DFT results

crystal & symmetry & system & theory & remark & defect formation enthalpy ΔHf [eV] \\
\hline
Ga5Al2As5Sb2 & Cm & neutral Sb vacancy (next to 3 Al and 1 Ga), 42-atom cell, from the pure elements & DFT-HSE06 & doubtful: it includes the strain energy of another functional's geometry & 3.06 \\
Mg₂CuAs₂O₈ & P-1 & neutral O vacancy defect (site 4 of 4), 26-atom cell, from the pure elements & DFT-r2SCAN & - & 3.16 \\
Ba₂Pt₆BSb & R-3m & neutral native Ba interstitial, 30-atom cell, from the pure elements & MS-PBEl & doubtful: it includes the strain energy of another functional's geometry & 1.42 \\
TiAlTa₂C₄ & P2/m & neutral Ti-on-Al antisite, 32-atom cell, from the pure elements & DFT-PBEsol & doubtful & -2.83 \\